compound	functional	theoretical band gap [eV]
orthorhombic PbCsBr3	LAK	3.44